DFT results

r²SCAN+rVV10 run on Br6Fr2KSb (Fm-3m) finished: highest ν_NQR(Br) = 79.5 MHz
r2SCAN meta-GGA run on CoZr2 (Pnma) finished: ε_1 at 633 nm = 7.3, imaginary dielectric function ε_2(633 nm) = 23
r²SCAN+rVV10 run on AsCs2PYb2 (P4mm) finished: unscreened Drude ħω_p = 0.71 eV, minimum unscreened ħω_p over polarizations = 0.53 eV, lowest plasmon energy = 6.97 eV, solar absorptance of an opaque sample = 77 %, luminous transmittance of a 10 nm thick film = 78 %, energy width ΔE of the hyperbolic window = 0.00 eV
r2SCAN meta-GGA run on La3IrPd (P-1) finished: electron occupation of the 4d subshell per palladium atom = 9.2, E_F-referenced center of mass of the occupied Pd 4d partial DOS = -3.33 eV
r2SCAN meta-GGA run on BiRhY4 (P21/m) finished: C11 = 86.7 GPa, C12 = 30.7 GPa, C13 = 40.4 GPa, C22 = 80.7 GPa, C23 = 39.2 GPa, C33 = 109 GPa
r2SCAN meta-GGA run on CuOSSb (P4/nmm) finished: distance between the nearest antimony and oxygen atoms = 2.25 Å, distance between the nearest copper and sulfur atoms = 2.39 Å
r²SCAN+rVV10 run on PrAgSb2 (P4/nmm) finished: K_0 = 71 GPa
r²SCAN+rVV10 run on NbPt2Se3 (P21/m) finished: DOS at E_F = 0.39 per eV per atom